Computed values

At the PET-OMat-S (machine-learned potential) level, LaRuPbSi (lanthanum ruthenium lead silicide) (space group P21/m) (-1% strain applied along the [010] axis) shows an E(ε) − E(0) of 0.790 meV atom⁻¹ and an applied uniaxial stress (σ > 0 for tension) of -1.131 GPa.

At the DFT (PBEsol) level, Cd3Hg2ZnTe6 (cadmium mercury zinc telluride) (space group Cm) (ε_biax = +1.5% in the (001) plane) shows an E(ε) − E(0) of 3.061 meV atom⁻¹ and an average of the two in-plane principal stresses (tension taken as positive) of 1.036 GPa.

At the r2SCAN+D3(BJ) level, Bi4Se3Te3 (space group R3m) (ε = +2.4% along [11-20], all other strain components zero) shows an E(ε) − E(0) of 4.228 meV atom⁻¹ and an applied uniaxial stress (σ > 0 for tension) of 1.767 GPa.

According to PET-MAD-S 1.6 (machine-learned potential), Na2HgSnS2Te2 (space group Fmm2) (+1% strain applied along the [001] axis) has an E(ε) − E(0) of 0.215 meV atom⁻¹ and an applied uniaxial stress (σ > 0 for tension) of 0.219 GPa.

According to MACE-MPA-0 (machine-learned potential), the Cu-Al compound CuAl8 (space group I4/mmm) (ε_biax = +1% in the (001) plane) has an E(ε) − E(0) of 1.061 meV atom⁻¹ and an average of the two in-plane principal stresses (tension taken as positive) of 1.062 GPa.

At the MACE-MPA-0 (machine-learned potential) level, Zr2Ir3CuSi4 (zirconium iridium copper silicide) (space group P-4m2) (ε_biax = +1% in the (001) plane) shows an E(ε) − E(0) of 0.627 meV atom⁻¹ and an average of the two in-plane principal stresses (tension taken as positive) of 0.692 GPa.

According to MACE-MPA-0 (machine-learned potential), RuZrNbN2 (ruthenium zirconium niobium nitride) (space group R3m) (-3% strain applied along the [0001] axis) has an E(ε) − E(0) of 8.704 meV atom⁻¹ and an applied uniaxial stress (σ > 0 for tension) of -7.318 GPa.

According to MACE-MPA-0 (machine-learned potential), the Ti-Ta-Al compound Ti4TaAl5 (space group P4/mmm) (ε_biax = -1.6% in the (001) plane) has an E(ε) − E(0) of 5.125 meV atom⁻¹ and an average of the two in-plane principal stresses (tension taken as positive) of -3.238 GPa.

According to DFT (PBEsol), an ultrathin sheet of HfZrS2Te2 (ε_yy = +1.5%, other strain components zero, y in-plane and ⊥ shortest lattice vector) has an E(ε) − E(0) of 1.641 meV atom⁻¹ and a 2D uniaxial stress σ (positive in tension) of 0.957 N/m.

At the MACE-MPA-0 (machine-learned potential) level, the Nb-Ru compound Nb7Ru (space group Im-3m) (+4.5% strain applied along the [001] axis) shows an E(ε) − E(0) of 26.82 meV atom⁻¹ and an applied uniaxial stress (σ > 0 for tension) of 10.62 GPa.

At the DFT (PBEsol) level, RbYIn2Br6 (rubidium yttrium indium bromide) (space group R3) (ε_biax = +1.6% in the (10-10) plane) shows an E(ε) − E(0) of 0.390 meV atom⁻¹ and an average of the two in-plane principal stresses (tension taken as positive) of 0.114 GPa.

At the r2SCAN meta-GGA level, dolomite-type MgCdC2O6 (space group R-3) (-4.5% strain applied along the [11-20] axis) shows an E(ε) − E(0) of 11.85 meV atom⁻¹ and an applied uniaxial stress (σ > 0 for tension) of -7.934 GPa.

According to PET-OMat-S (machine-learned potential), the W-Mo compound WMo3 (space group P2/m) (+0.75% strain applied along the [001] axis) has an E(ε) − E(0) of 0.897 meV atom⁻¹ and an applied uniaxial stress (σ > 0 for tension) of 2.376 GPa.

According to PET-OMat-S (machine-learned potential), Tl6WO12 (thallium tungsten oxide) (space group R-3) (shear strain of +4.5% between the [11-20] and [0001] directions) has an E(ε) − E(0) of 3.654 meV atom⁻¹ and a shear stress τ of 1.813 GPa.

At the SevenNet-0 (machine-learned potential) level, anti-ReO3 copper nitride (shear strain of +1.8% between the [001] and [110] directions) shows an E(ε) − E(0) of 0.257 meV atom⁻¹ and a shear stress τ of 0.331 GPa.

At the r2SCAN meta-GGA level, CuInSn2O6 (copper indium tin oxide) (space group R3) (-1% strain applied along the [11-20] axis) shows an E(ε) − E(0) of 0.783 meV atom⁻¹ and an applied uniaxial stress (σ > 0 for tension) of -1.908 GPa.

According to DFT (PBEsol), Si3Ge5 (space group R3m) (ε_biax = +1.5% in the (0001) plane) has an E(ε) − E(0) of 5.330 meV atom⁻¹ and an average of the two in-plane principal stresses (tension taken as positive) of 2.655 GPa.

At the PET-OMAD-S (machine-learned potential) level, In3Ga4P6As (space group R3m) (ε_biax = +1% in the (0001) plane) shows an E(ε) − E(0) of 1.947 meV atom⁻¹ and an average of the two in-plane principal stresses (tension taken as positive) of 1.385 GPa.

According to SOGGA, TlSe-type InGaTe2 (space group I4/mcm) (ε_biax = -2% in the (100) plane) has an E(ε) − E(0) of 5.517 meV atom⁻¹ and an average of the two in-plane principal stresses (tension taken as positive) of -1.601 GPa.

At the GFN1-xTB (tight binding) level, Al5B2P2As5 (space group R3m) (+1% biaxial strain in the (0001) plane) shows an E(ε) − E(0) of 1.924 meV atom⁻¹ and an average of the two in-plane principal stresses (tension taken as positive) of 1.579 GPa.

According to HSE06 hybrid DFT, SrPd2AsP3 (space group Imm2) (ε_biax = -0.8% in the (010) plane) has an E(ε) − E(0) of 1.693 meV atom⁻¹ and an average of the two in-plane principal stresses (tension taken as positive) of -1.699 GPa.

At the MACE-MPA-0 (machine-learned potential) level, SbGaO2Se (space group P4mm) (ε_biax = +1.5% in the (001) plane) shows an E(ε) − E(0) of 4.439 meV atom⁻¹ and an average of the two in-plane principal stresses (tension taken as positive) of 2.750 GPa.

According to r2SCAN meta-GGA, HfZr2Pt4Bi4 (space group I-42m) (+1.12% shear strain between [100] and [001]) has an E(ε) − E(0) of 0.449 meV atom⁻¹ and a shear stress τ of 0.522 GPa.

According to PET-MAD-S 1.6 (machine-learned potential), α-Ti3C2Si (ε_biax = +1% in the (10-10) plane) has an E(ε) − E(0) of 2.707 meV atom⁻¹ and an average of the two in-plane principal stresses (tension taken as positive) of 3.525 GPa.

According to SevenNet-l3i5 (machine-learned potential), KLiZnO2 (potassium lithium zinc oxide) (space group C2/m) (+3.6% strain applied along the [001] axis) has an E(ε) − E(0) of 4.833 meV atom⁻¹ and an applied uniaxial stress (σ > 0 for tension) of 3.138 GPa.

According to MEAM (force field), the Ti-Co compound TiCo7 (space group P-6m2) (ε_biax = -1.5% in the (0001) plane) has an E(ε) − E(0) of 6.111 meV atom⁻¹ and an average of the two in-plane principal stresses (tension taken as positive) of -5.898 GPa.

According to DFT (PBEsol), In2Al2PAs3 (space group Cmm2) (ε_biax = +1.5% in the (001) plane) has an E(ε) − E(0) of 3.029 meV atom⁻¹ and an average of the two in-plane principal stresses (tension taken as positive) of 1.335 GPa.

According to r2SCAN meta-GGA, Ba2LaCoO6 (space group Fm-3m) (+2% biaxial strain in the (001) plane, other dimensions held) (remark: doubtful) has an E(ε) − E(0) of 11.03 meV atom⁻¹.

At the MACE-MPA-0 (machine-learned potential) level, TiAlO3 (titanium aluminum oxide) (space group R-3) (ε_biax = +0.5% in the (0001) plane) shows an E(ε) − E(0) of 0.590 meV atom⁻¹ and an average of the two in-plane principal stresses (tension taken as positive) of 1.928 GPa.

According to GAM, PbSn4Se5 (lead tin selenide) (space group C2/m) (ε_biax = -1.2% in the (001) plane) has an E(ε) − E(0) of 2.344 meV atom⁻¹ and an average of the two in-plane principal stresses (tension taken as positive) of -0.976 GPa.

At the revTPSS level, K4Na2SbBi (space group P-6m2) (-3.6% uniaxial strain along [1-100]) shows an E(ε) − E(0) of 4.121 meV atom⁻¹ and an applied uniaxial stress (σ > 0 for tension) of -1.006 GPa.

At the PET-OMat-S (machine-learned potential) level, NaYCo4O8 (sodium yttrium cobalt oxide) (space group F-43m) ((001) plane strained biaxially by -3%, remaining dimensions unchanged) shows an E(ε) − E(0) of 21.28 meV atom⁻¹ and an average of the two in-plane principal stresses (tension taken as positive) of -11.52 GPa.